Cu2S3Zr, neutral sulfur monovacancy (VS) (next to 2 Cu and 2 Zr) in a sheet, 36-atom supercell; r²SCAN+D3(BJ) (remark: doubtful); electron affinity (EA): 4.6 eV
In8S3Se3Te2, two-dimensional crystal; DFT-LDA (remark: doubtful); electron affinity (EA): 4.5 eV
(100) MgO2Zn surface (P-4m2), 14.6 Å thick film; GGA-PBEsol; electron affinity (EA): 3.8 eV
(010) Li3O4Os surface (C2/m), 5.8 Å thick film; r²SCAN (remark: not the ground state); electron affinity (EA): 4.2 eV
Na2PdSe2 (Cmc21), (100) surface, 3.7 Å film; GGA-PBEsol; electron affinity (EA): 2.9 eV
CsCl-type CsH (Pm-3m), (110) surface, 13.1 Å film; r²SCAN (remark: doubtful: the cell, or its vacuum, may be too small for this result); electron affinity (EA): 0.4 eV
(0001) Ba3C3N3Rh surface (P6_3/m), 5.7 Å thick film; GGA-PBEsol; electron affinity (EA): 1.7 eV
CsBr3 (Pnma), (010) surface, 13.1 Å film; MGGAC; electron affinity (EA): 3.8 eV
(11-20) AlCu2FeO4 surface (P-3m1), 4.2 Å thick film; HSE (remark: doubtful: the result may owe much to the strain of another method's geometry); electron affinity (EA): 4.2 eV
(110) Ba2INaO6 surface (Fm-3m), 5.9 Å thick film; PBEsol+D3; electron affinity (EA): 2.6 eV
(10-10) Br6LiRb2Rh surface (P-3m1), 12.6 Å thick film; GGA-PBEsol; electron affinity (EA): 3.7 eV
(100) CdHg4Se2Te3 surface (I-4m2), 9.0 Å thick film; AM05; electron affinity (EA): 4.1 eV
(11-20) AsAu2PSr2 surface (P-6m2), 8.8 Å thick film; TASK; electron affinity (EA): 2.3 eV
(001) BaO3Sn2 surface (Imma), 15.4 Å thick film; HSE; electron affinity (EA): 3.0 eV
Hf5S5Se3Te2 (Cm), two-dimensional crystal, thickness of 2 layers; rVV10 (remark: doubtful); electron affinity (EA): 5.0 eV
(11-20) LiLuSTe surface (P3m1), 6.1 Å thick film; HISS+SOC; electron affinity (EA): 2.8 eV
(010) Cd3Mg2S2Se3 surface (Cm), 4.2 Å thick film; MS-B86bl; electron affinity (EA): 3.2 eV
(101) digallium pentatelluride surface (I4/m), 10.3 Å thick film; HSE; electron affinity (EA): 4.1 eV
GaAl4N5 (I-4), (100) surface, 10.4 Å film; HSEsol; electron affinity (EA): 4.7 eV
(11-20) BiCo2O6 surface (P-31m), 9.7 Å thick film; HSE (remark: doubtful); electron affinity (EA): 6.7 eV
BrCaO (C2/m), two-dimensional crystal, thickness of 3 layers; r²SCAN+D3(BJ); electron affinity (EA): 4.4 eV
AlBaHSn, (11-20) surface slab, roughly 11 angstroms thick, using the ordered phase's crystallographic axes; HSE; electron affinity (EA): 3.4 eV
(010) Cs2PbS4Zn2 surface (C2/m), 4.0 Å thick film; PBEsol+D3(BJ); electron affinity (EA): 2.3 eV
HgZn2S3 (R3m), (11-20) surface, 3.9 Å film; r²SCAN; electron affinity (EA): 3.7 eV
W2Mo3S2Se8, Bi substituting for Mo (site 3 of 3) in a sheet, 1 in 6; SCAN+rVV10; electron affinity (EA): 5.0 eV
SrPtO3 (R-3), (11-20) surface, 11.1 Å film; r²SCAN; electron affinity (EA): 3.8 eV
Cd2HgTe3 (Pmn21), (100) surface, 9.2 Å film; r²SCAN+rVV10; electron affinity (EA): 3.9 eV
(100) N2S2Sr5 surface (C2/m), 11.3 Å thick film; GGA-PBEsol; electron affinity (EA): 2.2 eV
(11-20) AsCaLaSe surface (R3m), 10.7 Å thick film; optB88-vdW; electron affinity (EA): 3.3 eV
ferruccite (sodium fluoborate), (100)-oriented surface, 10.2 Å thick film; DFT-LDA; electron affinity (EA): 2.0 eV
cadmium(II) chloride (R-3m), two-dimensional crystal, thickness of 2 layers; r²SCAN+D3(BJ); electron affinity (EA): 3.9 eV
(010) zirconium germanate surface (P2_1/c), 7.0 Å thick film; r²SCAN; electron affinity (EA): 4.4 eV